Formula; System; Functional; Remark; Result
Zr_Ta in a-Ta₂N; unweighted average over sites; RPBE on r2SCAN geometries; "not checked against measurements; a learned potential made the glass"; substitutional formation energy referenced to bulk Zr and bulk Ta -0.54 eV
Si-terminated MnP-type RhSi(011) with one Si atom replaced by Cu at a depth of 1.4 Å; unit cell with b < a < c; rev-vdW-DF2; this method missed its lab check on pure metals; "substitutional formation energy E_form (Cu supplied by solid copper, Si removed to solid silicon) 2.37 eV; seg. energy (ref. like site at depth 4.2 Å, negative favors this site) -0.08 eV"
C in place of one Ta atom 4.2 Å below the Si-terminated TaSi2(10-12) surface; C relaxes off the site; RPBE on rescaled rev-vdW-DF2 geometries; "the same calculation in rev-vdW-DF2 missed its lab check on pure metals; a host atom moved far off its site; metastable, as the impurity lies lower away from the site"; energy cost of replacing one tantalum atom by carbon, relative to gaseous CH₄ less 2 H₂ and to solid tantalum 6.72 eV
Sn in place of one Mo atom 2.4 Å below the Si-terminated Mo3Si(110) surface; -; RPBE on rescaled rev-vdW-DF2 geometries; "the same calculation in rev-vdW-DF2 missed its lab check on pure metals; metastable, as a structure with a displaced host atom lies lower"; "E_sub (Sn replacing Mo, solid α-Sn and solid Mo references) 2.91 eV; seg. energy (ref. like site at depth 4.1 Å, negative favors this site) 0.00 eV"